Q: What does PBEsol give for Si: silicon with 3 Si removed, in charge state −1, structure 7b7bd4?
A: The energy from the start is -0.73 eV.